DFT results

crystal & case & functional & remark & transition level above valence band of GaN (+5/+4) [eV] \\
\hline
N replacing O near the interface between an Al2O3 overlayer and GaN(0001) & interface 1: amorphous Al2O3 on the (0001) Ga-terminated face of GaN, site 1.1 Å into the Al2O3, bonded to 2 Al + 1 Ga & HISS & one site in one model; one charge is only metastable; the glass itself may hold the carrier; includes a wider rearrangement of the stack; not converged with the cell's size; the same calculation in HSE06 missed its lab check & -0.71 \\